Simulation summary

formula; space group; case; theory; result
CHfNZr; #8; in the TiHfCN lattice; DFT (PBEsol); density of states within about 0.2 eV of the Fermi level 0.211 states/eV per atom
SnGeSe2; Pmn21; +0.8% biaxial strain in the (010) plane; WC; calculated smallest direct gap 0.804 eV
BiSbSe3; -; 2D sheet; hybrid DFT (HSE06); calculated smallest direct gap 1.480 eV
Hf2MoN4Zr; #99; at p = 4 GPa; DFT (PBEsol); density of states within about 0.2 eV of the Fermi level 0.445 states/eV per atom
Al3CuNi4; #123; -; PET-OMat-S (machine-learned potential); formation energy -0.5 eV per atom
Ta3CN2; Amm2; -2.4% biaxial strain in the (001) plane; DFT (PBEsol); "longest distance from C to its first shell of neighbours 2.140 Å; strain normal to the (001) plane 1.878 %"
Cd5S3Se2; #8; (001) in-plane biaxial strain of +3%; PET-OMAD-S (machine-learned potential); "energy relative to the unstrained cell 8.351 meV/atom; mean in-plane stress, positive in tension 1.753 GPa"
LaYO3 (lanthanum yttriate); #156; at p = 10 GPa; GW (G₀W₀@PBE); calculated smallest direct gap 6.010 eV